DFT results

TiZrHfTe₅S (P1, No. 1) by r2SCAN+rVV10 (remark: doubtful: it includes the strain energy of another functional's geometry) → enthalpy of mixing ΔH_mix from the R3 end members HfZrTiS₆ and HfZrTiTe₆ 8.997 meV atom⁻¹